Simulation summary

Within rSCAN, monoclinic WMoNi2 (Pm, No. 6) (remark: doubtful: it includes the strain energy of another functional's geometry) is found to have a formation energy of 0.02 eV atom⁻¹.
Within SevenNet-l3i5 (machine-learned potential), tetragonal ScPdCuGe2 (I-4m2, No. 119) is found to have a formation energy of -0.52 eV atom⁻¹.